ordered Zr0.5Ti0.5N (P4/mmm), (001) plane strained biaxially by -1.2% | MACE-MPA-0 (machine-learned potential) | E_strain: 5.618 meV per atom | average in-plane normal stress (+ tensile, − compressive): -6.946 GPa
Co6Pd (C2/m), (100) plane strained biaxially by -3% | DFT (PBEsol) (remark: doubtful) | E_strain: 20.84 meV per atom
GeSiO4 (P21/c), +1.2% biaxial strain in the (010) plane | rigid-ion Morse (force field) | E_strain: 4.448 meV per atom | average in-plane normal stress (+ tensile, − compressive): 6.580 GPa
ordered Si0.5Sn0.25Ge0.25 (P31m), (0001) plane strained biaxially by -3% | GFN1-xTB (tight binding) | E_strain: 20.34 meV per atom | average in-plane normal stress (+ tensile, − compressive): -4.450 GPa
Ta2NbMoC4 (C2/m), (100) plane strained biaxially by -1.5% | MACE-MPA-0 (machine-learned potential) | E_strain: 9.530 meV per atom | average in-plane normal stress (+ tensile, − compressive): -9.280 GPa
Ni3Ag3Sn2 (Amm2), (001) plane strained biaxially by -2% | PET-OMat-S (machine-learned potential) | E_strain: 3.861 meV per atom | average in-plane normal stress (+ tensile, − compressive): -1.885 GPa
SnGe2O6 (C2), biaxially strained by +2.4% in the (001) plane, cell otherwise fixed | PET-OMat-S (machine-learned potential) | E_strain: 3.373 meV per atom | average in-plane normal stress (+ tensile, − compressive): 1.387 GPa
ZrI4 (zirconium tetraiodide) (C2/c), (001) plane strained biaxially by -2.25% | PBE+D3(BJ) | E_strain: 3.250 meV per atom | average in-plane normal stress (+ tensile, − compressive): -0.625 GPa
ordered SnS0.25Se1.25Te0.5 (P3m1), (0001) plane strained biaxially by +3% | PBE+D3(BJ) (remark: doubtful) | E_strain: 11.00 meV per atom
In3Al2BN6 (P31m), +1% uniaxial strain along [0001], other dimensions held | DFT (PBE) | E_strain: 1.302 meV per atom | stress along the uniaxial loading direction (positive for tension): 3.604 GPa
WMoGeSi3 (Pm), -2% biaxial strain in the (001) plane | PET-MAD-S 1.6 (machine-learned potential) | E_strain: 15.44 meV per atom | average in-plane normal stress (+ tensile, − compressive): -9.335 GPa
PbSi4C5 (R3m), uniaxial strain ε = +1% along [0001] | PBE+D3 | E_strain: 1.568 meV per atom | stress along the uniaxial loading direction (positive for tension): 4.179 GPa
rock-salt tantalum monocarbide (Fm-3m), uniaxial strain ε = -1.5% along [001] | PET-MAD-S 1.6 (machine-learned potential) | E_strain: 5.094 meV per atom | stress along the uniaxial loading direction (positive for tension): -9.951 GPa
SrCaGaTaO6 (I-4), (001) plane strained biaxially by +1.2% | DFT (r2SCAN) | E_strain: 2.762 meV per atom | average in-plane normal stress (+ tensile, − compressive): 3.256 GPa
ordered W0.25Mo0.75 (Cmmm), -4.5% strain along [010], no Poisson relaxation | DFT (PBEsol) (remark: doubtful) | E_strain: 47.95 meV per atom
Ca2SiO4 (P21/c), -4.5% uniaxial strain along [100], other dimensions held | DFT (PBEsol) | E_strain: 15.57 meV per atom | stress along the uniaxial loading direction (positive for tension): -8.032 GPa
wurtzite beryllia (P6_3mc), (0001) plane strained biaxially by -1% | DFT (PBEsol) | E_strain: 2.483 meV per atom | average in-plane normal stress (+ tensile, − compressive): -5.496 GPa
ZrCl (zirconium monochloride), sheet, ε_biax = +0.8% in plane | PET-OMAD-S (machine-learned potential) | E_strain: 1.176 meV per atom | average in-plane stress σ_2D (+ tensile, − compressive): 0.945 N/m
FeCoNiAl (P4mm), +1.5% [100]/[001] shear strain | MACE-MPA-0 (machine-learned potential) | E_strain: 0.994 meV per atom | shear stress: 1.792 GPa
TiMoAl4 (Amm2), +1% biaxial strain in the (010) plane | EAM (force field) (remark: doubtful: it relaxed to a cell whose proportions differ from the given one's by over 8%) | E_strain: 0.519 meV per atom | average in-plane normal stress (+ tensile, − compressive): 0.469 GPa
anatase (titania), (001) plane strained biaxially by +3% | DFT (r2SCAN) | E_strain: 19.32 meV per atom | average in-plane normal stress (+ tensile, − compressive): 9.101 GPa
Be3CdO4 (Pm), +1.5% biaxial strain in the (001) plane | DFT (PBEsol) | E_strain: 3.335 meV per atom | average in-plane normal stress (+ tensile, − compressive): 3.938 GPa
orthorhombic nickel monosilicide (Pnma), (001) plane strained biaxially by +1% | MACE-MPA-0 (machine-learned potential) | E_strain: 1.850 meV per atom | average in-plane normal stress (+ tensile, − compressive): 2.411 GPa
ZrO2 (zirconium dioxide) (Pbcn), +4.5% [100]/[001] shear strain | rigid-ion Morse (force field) | E_strain: 12.16 meV per atom | shear stress: 6.779 GPa
zinc-blende AlAs (F-43m), -1.2% uniaxial strain along [001] | GFN1-xTB (tight binding) | E_strain: 0.433 meV per atom | stress along the uniaxial loading direction (positive for tension): -0.530 GPa
Sc2BiAlO6 (R3), uniaxial strain ε = +1% along [0001] | DFT (PBEsol) | E_strain: 0.532 meV per atom | stress along the uniaxial loading direction (positive for tension): 1.578 GPa
MgSnZn2O4 (P-42m), uniaxial strain ε = -0.8% along [001] | MACE-MPA-0+D3(BJ) (machine-learned potential) | E_strain: 0.107 meV per atom | stress along the uniaxial loading direction (positive for tension): -0.323 GPa
Fe4Co2PtNi (C2/m), (001) plane strained biaxially by -1% | PET-OMat-S (machine-learned potential) | E_strain: 2.575 meV per atom | average in-plane normal stress (+ tensile, − compressive): -3.562 GPa
NbWCN (P3m1), (0001) plane strained biaxially by -1.2% | PET-OMAD-S (machine-learned potential) | E_strain: 5.512 meV per atom | average in-plane normal stress (+ tensile, − compressive): -7.035 GPa
In3P2As (Pmm2), +1% biaxial strain in the (001) plane | PET-OMat-S+D3(BJ) (machine-learned potential) | E_strain: 1.262 meV per atom | average in-plane normal stress (+ tensile, − compressive): 0.756 GPa
K3ZnH5 (I4/mcm), (100) plane strained biaxially by -0.75% | DFT (PBEsol) | E_strain: 0.561 meV per atom | average in-plane normal stress (+ tensile, − compressive): -0.305 GPa
cinnabar-type cadmium telluride, (0001) plane strained biaxially by -0.75% | MACE-MPA-0 (machine-learned potential) | E_strain: 0.593 meV per atom | average in-plane normal stress (+ tensile, − compressive): -0.395 GPa